Simulation summary

HfMoAs (space group P-62m)
functional: r2SCAN+SOC
remark: doubtful: it includes the strain energy of another functional's geometry
energy of formation: -0.75 eV per atom

TaW2 (space group P63/mmc)
functional: GGA-PBEsol
energy of formation: 0.10 eV per atom